Computed values

clean RuAl(110) slab, surface Ru atom (bonded to H, 6 Al and 4 Ru; 0.1 Å above the adsorbate-free surface's top heavy atom; one of 2 alike) beside intact adsorbed GaEt3, coverage 1.00 per nm²
functional: RPBE ΔSCF on r2SCAN+rVV10 geometries
remark: its lab check passed, but had no case like this; partly dissociated, with a bond stretched by over 18%; at best metastable, as a reacted form is lower
Ru 3d5/2 core-level shift with respect to the substrate line: -0.11 eV